Computed values

Within transition-state theory on rev-vdW-DF2//r2SCAN+rVV10, the reaction MoCl5 → MoCl4* + Cl* on clean (10-10) surface of ruthenium (lateral cell area 0.92 nm², under 10 Pa of gas) (remark: this method missed its lab check on sticking probabilities; r2SCAN+rVV10's magnetism here may be an artefact) is found to have a log10(k_−1/s⁻¹) for the reverse step at 250 °C of 4.3.

The reaction Ru(tmm)(CO)3 → Ru(tmm)(CO)2* + CO (Ru(tmm)(CO)3 = tricarbonyl(trimethylenemethane)ruthenium) at a full inhibitor layer of aniline (bound by aniline → C6H6N* + H*; 1.7 per nm²) on bare amorphous HfO2 (1.19 nm² cell, gas at 10 Pa) was studied in transition-state theory on optB88-vdW//r2SCAN+rVV10 (remark: not checked against measurements; an unconfirmed saddle; one patch of a glass that a learned potential made; with estimated vibrations), where its log10 of the net turnover frequency in s⁻¹ at 150 °C, neglecting competing reactions equals -13.0, its log10 of the net turnover frequency in s⁻¹ at 250 °C, neglecting competing reactions equals -10.7 and its log10 of the net turnover frequency in s⁻¹ at 350 °C, neglecting competing reactions equals -9.1.

The reaction C2H5S* → C2H5* + S* at a full inhibitor layer of diethyl sulfide (bound by Et2S → C2H5S* + C2H5*; 2.2 per nm²) on bare TiN(100) (1.78 nm² cell) was studied in transition-state theory on optB88-vdW//r2SCAN+rVV10 (remark: r2SCAN+rVV10 missed its lab check on layers' densities and losses; the product can fall back, so it assumes a further step that takes 1 s; the products may lie far above their lowest places; the reference surface relaxed to a lower form; with estimated vibrations), where its log10 of the net turnover frequency in s⁻¹ at 150 °C, neglecting competing reactions equals -6.9, its log10 of the net turnover frequency in s⁻¹ at 250 °C, neglecting competing reactions equals -5.5, its log10 of the net turnover frequency in s⁻¹ at 350 °C, neglecting competing reactions equals -4.6 and its log10 of the net turnover frequency in s⁻¹ at 450 °C, neglecting competing reactions equals -4.0.

Within transition-state theory on ωB97M-V//r2SCAN+rVV10, the reaction N-H* + Ru(EtCp)2 → N-Ru(EtCp)* + EtCpH (Ru(EtCp)2 = bis(ethylcyclopentadienyl)ruthenium) at a full inhibitor layer of (dimethylamino)trimethylsilane (bound by SiMe3(NMe2) + H* → SiC3H9* + C2H7N; 2.5 per nm²) on a-Si2N2O with NH2, OH and NH surface densities of 1.7, 3.4 and 3.4 nm⁻² (lateral cell area 1.18 nm², under 10 Pa of gas) (remark: not checked against measurements; a higher saddle may lie on the way; from a constrained structure, not a true saddle; its edge-sharing tetrahedra may be unusually reactive; one patch of a glass that a learned potential made; the slab has a lower form; with estimated vibrations) is found to have a log10 of the net turnover frequency in s⁻¹ at 150 °C, neglecting competing reactions of -34.8, a log10 of the net turnover frequency in s⁻¹ at 250 °C, neglecting competing reactions of -28.5 and a log10 of the net turnover frequency in s⁻¹ at 350 °C, neglecting competing reactions of -24.1.

Within r2SCAN+rVV10, the reaction C6H15Si* + H2 → C6H16Si + H* at a full inhibitor layer of butyl(dimethylamino)dimethylsilane (bound by SiMe2(nBu)(NMe2) + H* → SiC6H15* + C2H7N; 2.7 per nm²) on amorphous Al2O3 with 7.2 OH per nm² (1.11 nm² cell) (remark: this method missed its lab check on layers' densities and losses; one patch of a glass that a learned potential made; the slab has a lower form) is found to have a surface reaction barrier starting from the adsorbed state of 2.33 eV, an ETS relative to the separated reactants of 2.24 eV, an energy change of reaction from isolated reactants to adsorbed products of 1.01 eV, a ΔE, separated reactants → separated products of 1.66 eV and a desorption energy of the gaseous by-product of 0.65 eV.

The reaction [C4H9S]* + TiI4 → I* + [C4H9S]TiI3 at a full inhibitor layer of butanethiol (bound by BuSH → C4H9S* + ½ H2; 6.1 per nm²), less one molecule per cell, on bare Cu(111) (1.48 nm² cell) was studied in rev-vdW-DF2//r2SCAN+rVV10 (remark: not checked against measurements), where its energy change of reaction from isolated reactants to adsorbed products equals -0.74 eV.

The reaction C8H18O3P* + H2 → OctPO3H2 + H* at a full inhibitor layer of octylphosphonic acid (bound by OctPO3H2 → PC8H18O3* + ½ H2; 5.9 per nm²) on clean (110) surface of molybdenum (lateral cell area 1.54 nm², under 10 Pa of gas) was studied in transition-state theory on r2SCAN+rVV10 (remark: this method missed its lab check on layers' densities and losses; other bonds change too; the loss may only thin the layer), where its log10 of the net turnover frequency in s⁻¹ at 150 °C, neglecting competing reactions equals -11.2, its log10 of the net turnover frequency in s⁻¹ at 250 °C, neglecting competing reactions equals -8.5, its log10 of the net turnover frequency in s⁻¹ at 350 °C, neglecting competing reactions equals -6.7 and its log10 of the net turnover frequency in s⁻¹ at 450 °C, neglecting competing reactions equals -5.4.

The reaction N-H* + MoOCl4 → N-MoCl4(OH)* on SiO2(101) (α-cristobalite, NH2 coverage 4.9 nm⁻²) (in-plane cell area 1.63 nm²) was studied in optB88-vdW//r2SCAN+rVV10 (remark: r2SCAN+rVV10 missed its lab check on barriers; other bonds change too; the saddle may be that of another motion; the slab has a lower form; the surface is metastable, as it has a lower form), where its surface reaction barrier starting from the adsorbed state equals 1.44 eV and its ETS relative to the separated reactants equals 0.12 eV.

The reaction Hf(NMe2)4 → Hf(NMe2)3* + NMe2* (Hf(NMe2)4 = tetrakis(dimethylamido)hafnium) at a full inhibitor layer of imidazole (bound by imidazole → C3H3N2* + ½ H2; 6.1 per nm²), less one molecule per cell, on clean (110) surface of tungsten (in-plane cell area 1.48 nm²) was studied in r2SCAN+rVV10 (remark: the inhibitors move aside, over an unknown barrier), where its dTS(Hf–N), reacting atoms equals 2.82 Å and its dTS(N–W), reacting atoms equals 2.15 Å.

The reaction Ru(tmm)(CO)3 → RuC7H6O3* (in which the surface's O-H bond parts; Ru(tmm)(CO)3 = tricarbonyl(trimethylenemethane)ruthenium) on hexagonal La2O3(0001) surface with a hydroxyl density of 10.0 OH/nm² (in-plane cell area 1.20 nm²) was studied in ωB97M-V//r2SCAN+rVV10 (remark: r2SCAN+rVV10 missed its lab check on barriers; includes a rearrangement of the surface; the slab has a lower form; the surface has many forms, and lower ones may exist), where its surface reaction barrier starting from the adsorbed state equals 0.75 eV.

Within r2SCAN+rVV10, the reaction C5H7O2* + H* → Hacac at a full inhibitor layer of acetylacetone (enol) (bound by Hacac + OH* → C5H7O2* + H2O; 2.5 per nm²) on model ruthenium native oxide, disordered RuO2 on Ru(0001), OH density 3.8 per nm² (in-plane cell area 1.57 nm²) (remark: this method missed its lab check on layers' densities and losses; one patch of a glass that a learned potential made; other bonds change too) is found to have a reaction energy excluding product desorption of 1.56 eV, a ΔE_rxn (separated products) of 2.88 eV and a desorption energy of the gaseous by-product of 1.31 eV.

The reaction NH2* + OctPO3H2 → C8H18O3P* + NH3 (OctPO3H2 = octylphosphonic acid) on amorphous Si3N4 with 4.3 NH2 and 4.3 NH per nm² (2.33 nm² cell, gas at 10 Pa) was studied in transition-state theory on optB88-vdW//r2SCAN+rVV10 (remark: not checked against measurements; its edge-sharing tetrahedra may be unusually reactive; one patch of a glass that a learned potential made; other bonds change too; the slab has a lower form), where its common logarithm of k_des in s⁻¹ for the volatile product at 250 °C equals 10.5.

Within transition-state theory on HSE06-D3(BJ)//r2SCAN+rVV10, H2 adsorbed on Cu2O(100) bearing 5.6 bridging OH per nm², as a model of copper's native oxide, with the product of WCl5 reacting at O-H* to give O-WCl4* and HCl (lateral cell area 1.43 nm², under 10 Pa of gas) (remark: not checked against measurements) is found to have a log10(equilibrium coverage) of the molecularly adsorbed species at 250 °C, as a fraction of sites and with reactions neglected of -10.6.

Within transition-state theory on rev-vdW-DF2//r2SCAN+rVV10, the reaction O-H* + Mo(PhEt)2 → O-Mo(PhEt)(PhEt·H)* (Mo(PhEt)2 = bis(ethylbenzene)molybdenum) on a-MoO3 with 4.1 OH/nm² (Mo native oxide model) (lateral cell area 1.46 nm², under 10 Pa of gas) (remark: this method missed its lab check on sticking probabilities; a higher saddle may lie on the way; a lower path may exist; one patch of a glass that a learned potential made; other bonds change too; with estimated vibrations) is found to have a common logarithm of the forward reaction rate coefficient (per second, from the adsorbed state) at 250 °C of -3.1.